At the OFR2 level, Cu4Si [I4/m] (under uniaxial strain of +1% in the [110] direction) shows a density of states within about 0.2 eV of the Fermi energy of 0.258 states/eV per atom.
According to PET-OMat-S (machine-learned potential), AgAl2AsSe2 [I-4m2] has a c44 of 27.95 GPa, a Voigt-Reuss-Hill Poisson ratio ν_VRH of 0.314, a polycrystalline longitudinal sound velocity of 4.430 km/s, a polycrystalline shear wave velocity of 2.308 km/s and a ΘD (elastic) of 263.7 K.
According to HSE06, BaLa5Se8 [I-4] has an E_form of -2.26 eV per atom.
According to AM05, Pd2CuSn [Fm-3m] (constrained to the Ni2CuSn lattice) has a density of states within about 0.2 eV of the Fermi energy of 0.324 states/eV per atom and an average Fermi velocity of 10.34 10⁵ m/s.